r²SCAN+U run on calcite-type iron borate (R-3c) finished: mass density = 4.23 g/cm^3, energy relative to the most stable decomposition products = -20 meV/atom; vs experimental value: density = 4.28 g/cm³ (trigonal, 298 K, X-ray density)
r2SCAN run on HfVO4 (C2/m) finished: mass density = 6.27 g/cm^3, energy relative to the most stable decomposition products = 59 meV/atom, cohesive energy (E_coh) = 6.89 eV/atom
r2SCAN run on KYO2 (R-3m) finished: mass density = 4.15 g/cm^3, energy relative to the most stable decomposition products = -141 meV/atom, cohesive energy (E_coh) = 5.68 eV/atom
OFR2 run on ordered Fe3Ge0.5Si0.5 (P4/mmm) finished: mass density = 8.27 g/cm^3, density of states at the Fermi level = 0.67 per eV per atom
r2SCAN run on Ba3Ru2O9 (R-3c) finished: mass density = 6.26 g/cm^3, energy relative to the most stable decomposition products = -18 meV/atom, cohesive energy (E_coh) = 5.20 eV/atom, density of states at the Fermi level = 0.48 per eV per atom
r²SCAN+rVV10 run on AuInI4 (P2_1/m) finished: mass density = 5.58 g/cm^3, energy relative to the most stable decomposition products = 59 meV/atom, cohesive energy (E_coh) = 2.41 eV/atom
r2SCAN run on Ba3Ti3O8 (C2/m) finished: mass density = 5.80 g/cm^3, energy relative to the most stable decomposition products = 29 meV/atom, cohesive energy (E_coh) = 6.30 eV/atom, density of states at the Fermi level = 0.19 per eV per atom
r2SCAN run on RhZn5 (Immm) finished: mass density = 8.77 g/cm^3, energy relative to the most stable decomposition products = 30 meV/atom, cohesive energy (E_coh) = 2.39 eV/atom, density of states at the Fermi level = 0.20 per eV per atom
r2SCAN run on Ta2MoTc (Fm-3m) finished: mass density = 14.17 g/cm^3, energy relative to the most stable decomposition products = 7 meV/atom, cohesive energy (E_coh) = 7.34 eV/atom, density of states at the Fermi level = 0.56 per eV per atom
r2SCAN run on Zr9Mo4O3 (P63/mmc) finished: mass density = 7.55 g/cm^3, energy relative to the most stable decomposition products = -3 meV/atom, cohesive energy (E_coh) = 6.32 eV/atom, density of states at the Fermi level = 0.62 per eV per atom
r²SCAN+rVV10 run on KNbS2 (P63/mmc) finished: mass density = 4.09 g/cm^3, energy relative to the most stable decomposition products = 5 meV/atom, cohesive energy (E_coh) = 4.88 eV/atom
r2SCAN run on barium bromate (Ba(BrO3)2) (Fdd2) finished: mass density = 4.00 g/cm^3, energy relative to the most stable decomposition products = 131 meV/atom, cohesive energy (E_coh) = 3.15 eV/atom